First-principles data

## orthorhombic Y₃WO₇ (space group No. 20)
r²SCAN results
calculated smallest direct gap: 0.30 eV

## trigonal GaSiSe₃ (space group No. 162)
r2SCAN+rVV10 results
average volume per atom: 23.1 A^3/atom

## Bi3OSe3 (space group P63/m)
r2SCAN+rVV10 results
net magnetization: 0.00 μB/atom

## orthorhombic BaPt₂Al (space group No. 59), neutral Ba vacancy (V(Ba))
r²SCAN results
change in total cell magnetization due to one vacancy: 0.00 μ_B

## tetragonal FeNi₈ (space group No. 139)
r²SCAN results
particle elongation (Gibbs–Wulff construction): 1.007
flatness of the equilibrium crystal shape: 1
area fraction of the dominant facet family in the Wulff shape: 58 %
Wulff-averaged surface energy: 2.37 J m-2
formation energy of a 5-nanometer particle: 0.140 eV per atom
sphericity of the Wulff shape: 0.94

## triclinic Nb₄₈FeSi₁₅ (space group No. 1)
r²SCAN results
shear modulus G: 75 GPa
tensile modulus: 199 GPa

## tetragonal KGaTe₂(110) slab (space group No. 122)
band alignment in G0W0 (on r2SCAN's bands) results
remark: about 0.5 eV less on a face of like energy
E_CBM − E(H⁺/H₂) at pH 7 (G0W0, vacuum energy scale): 0.99 eV

## cubic Hg₇Cd₂₄RhTe₃₂ (space group No. 215)
r2SCAN+rVV10 results
net magnetization: 0.00 μB/atom

## cubic boron antimonide (space group No. 216), NSP calculation
r2SCAN+rVV10 results
enthalpy of formation: 0.30 eV per atom

## triclinic Ba₃SrMo₄O₁₆ (space group No. 1)
r²SCAN results
energy of the self-trapped electron level below the conduction band edge: 1.95 eV
energy gain on self-trapping of an excess electron: 0.90 eV
depth of the self-trapped electron level on Mo: 1.95 eV

## orthorhombic Sc₄BiS₂(131) slab (space group No. 63)
r2SCAN+rVV10 results
electron work function: 3.47 eV

## alpha-gallium germanium telluride
HSE results
calculated band gap Eg: 0.91 eV

## VSbO4 (space group Pnna)
r²SCAN results
average volume per atom: 12.5 A^3/atom

## orthorhombic NbSn₂ (space group No. 70)
r²SCAN results
B0: 104 GPa

## Ba3Al2P4 (space group Pnma)
r2SCAN+rVV10 results
shear modulus G: 27 GPa
tensile modulus: 69 GPa

## orthorhombic BiSc₃Te₂ (space group No. 71)
r²SCAN results
direction-averaged CLTE at 300 K (full QHA with r2SCAN): 15.5 10⁻⁶/K
fraction of the positive contribution to thermal expansion canceled by modes with negative Grüneisen parameters at 300 K (r2SCAN): 0.00 %